DFT results

Sc₂TiSnC (P4/mmm) by r2SCAN => Re ε_r at 633 nm wavelength 9.4, absorptive part ε_2 of the complex permittivity for 633 nm light 19
Zr₃Ni₂AuAl₃ (P6̄2m) by r2SCAN => Re ε_r at 633 nm wavelength 2.8, absorptive part ε_2 of the complex permittivity for 633 nm light 24
Fe2AlGe (Fm-3m) by r2SCAN => Re ε_r at 633 nm wavelength 8.4, absorptive part ε_2 of the complex permittivity for 633 nm light 23
CaYPd₅P₂ (P4/mmm) by r2SCAN => Re ε_r at 633 nm wavelength -5.2, absorptive part ε_2 of the complex permittivity for 633 nm light 23
YMg₄ (I4/m) by r2SCAN => Re ε_r at 633 nm wavelength -6.6, absorptive part ε_2 of the complex permittivity for 633 nm light 18
TaWAl₂ (Pm) by r2SCAN => Re ε_r at 633 nm wavelength 8.9, absorptive part ε_2 of the complex permittivity for 633 nm light 24
ScMgAu2Si2 (P-6m2) by r2SCAN => Re ε_r at 633 nm wavelength 12, absorptive part ε_2 of the complex permittivity for 633 nm light 19
LaAg₄ZnAl₂ (R3̄m) by r2SCAN => Re ε_r at 633 nm wavelength -6.7, absorptive part ε_2 of the complex permittivity for 633 nm light 13